Computed values

Formula, Symmetry, Functional, Result
Ti3CrCo2, Cmmm, r2SCAN meta-GGA, mean atoms-in-molecules (AIM) charge on Ti 1.19 e; mean atoms-in-molecules (AIM) charge on Cr -0.84 e; mean atoms-in-molecules (AIM) charge on Co -1.37 e
Sr3GeS4, Pmmm, r²SCAN+rVV10, mean atoms-in-molecules (AIM) charge on Sr 1.51 e; mean atoms-in-molecules (AIM) charge on Ge 0.88 e; mean atoms-in-molecules (AIM) charge on S -1.35 e
Cu2NiCr3Se8, R-3m, r2SCAN meta-GGA, mean atoms-in-molecules (AIM) charge on Cu 0.49 e; mean atoms-in-molecules (AIM) charge on Ni 0.57 e; mean atoms-in-molecules (AIM) charge on Cr 1.24 e; mean atoms-in-molecules (AIM) charge on Se -0.66 e
DyRh3C, Pm-3m, r2SCAN meta-GGA, mean atoms-in-molecules (AIM) charge on Dy 1.63 e; mean atoms-in-molecules (AIM) charge on Rh -0.28 e; mean atoms-in-molecules (AIM) charge on C -0.79 e
Ag6RhF12, R-3, r2SCAN meta-GGA, mean atoms-in-molecules (AIM) charge on Ag 1.03 e; mean atoms-in-molecules (AIM) charge on Rh 1.81 e; mean atoms-in-molecules (AIM) charge on F -0.67 e
Ca11SnSb9, Iba2, r²SCAN+rVV10, mean atoms-in-molecules (AIM) charge on Ca 1.39 e; mean atoms-in-molecules (AIM) charge on Sn -0.11 e; mean atoms-in-molecules (AIM) charge on Sb -1.69 e
Ca3Mg2Al7, R-3m, r2SCAN meta-GGA, mean atoms-in-molecules (AIM) charge on Ca 1.29 e; mean atoms-in-molecules (AIM) charge on Mg 1.37 e; mean atoms-in-molecules (AIM) charge on Al -0.95 e
dicesium disulfide, Immm, r²SCAN+rVV10, mean atoms-in-molecules (AIM) charge on Cs 0.79 e; mean atoms-in-molecules (AIM) charge on S -0.79 e
Na2WTe4O12, C2/c, r2SCAN meta-GGA, mean atoms-in-molecules (AIM) charge on Na 0.89 e; mean atoms-in-molecules (AIM) charge on W 3.10 e; mean atoms-in-molecules (AIM) charge on Te 2.42 e; mean atoms-in-molecules (AIM) charge on O -1.21 e
V2Fe2Co2GaAl, P-4m2, r2SCAN meta-GGA, mean atoms-in-molecules (AIM) charge on V 0.97 e; mean atoms-in-molecules (AIM) charge on Fe -0.86 e; mean atoms-in-molecules (AIM) charge on Co -0.98 e; mean atoms-in-molecules (AIM) charge on Ga -0.04 e; mean atoms-in-molecules (AIM) charge on Al 1.80 e
Na3La2CeS6, C2/m, r²SCAN+rVV10, mean atoms-in-molecules (AIM) charge on Na 0.86 e; mean atoms-in-molecules (AIM) charge on La 1.91 e; mean atoms-in-molecules (AIM) charge on Ce 1.87 e; mean atoms-in-molecules (AIM) charge on S -1.38 e
ZnSc2VO6, P1, r²SCAN+U, mean atoms-in-molecules (AIM) charge on Zn 1.34 e; mean atoms-in-molecules (AIM) charge on Sc 2.11 e; mean atoms-in-molecules (AIM) charge on V 2.19 e; mean atoms-in-molecules (AIM) charge on O -1.29 e